Crystal & Case & Theory & Remark & Spin density integrated over the atom's Voronoi cell [electrons] \\
\hline
hexagonal GaN & Ca$_{\mathrm{Ga}}$-Cd$_{\mathrm{Ga}}$ pair, charge +1, spin 3/2, about C1 symmetry, nucleus: Cd with 4 N at 2.12 to 2.17 Å, part of the defect, 4.01 Å from the atom with the most spin & PBEsol on HSE06 geometries & a state with opposed spins is lower; the ground state is unsure & 0.068 \\